[PET-OMAD-S (machine-learned potential)] MgPb₂Sn₂S₅ (space group No. 160): formation energy per atom = -0.7 eV atom⁻¹